hydroxylated α-cristobalite SiO2(101) (single silanols, 4.9 OH/nm²), band of the skeletal bend at CH bonded to two C and Hf (mixed with the bend of CH bonded to two C and Hf; skeletal bend at Hf bonded to 10 C, Cl and O; the higher in wavenumber of 2 such; 4 modes per cell) at the reacting site after the step O-H* + HfCp2Cl2 → O-Hf(C5H5)2Cl* + HCl, computational cell 1.6 nm² in area by r2SCAN+rVV10 (remark: such values missed their lab check in r2SCAN+rVV10; the product may have lower forms) => minimum harmonic wavenumber among the band's modes 858 cm-1, position of the band's highest-lying mode in the harmonic approximation 862 cm-1
H-passivated Si(100)-2×1 surface made up of H–Si–Si–H dimers, band of the bend of SiH bonded to three Si (12 modes per cell) at the reacting site before the step Si-H* + Ru(EtCp)(dmpd) → Si-Ru(EtCp)* + Hdmpd (dmpd = 2,4-dimethylpentadienyl), computational cell 1.2 nm² in area by r2SCAN+rVV10 => minimum harmonic wavenumber among the band's modes 597 cm-1, position of the band's highest-lying mode in the harmonic approximation 639 cm-1